First-principles data

Q: What does GGA-PBEsol give for Si4SnGe3 in Pm-3m (remark: doubtful: the cell and its end members may not have kept one structure)?
A: The energy relative to the composition-weighted average of SiSn and SiGe in their Fm-3m forms is 44.54 meV per atom.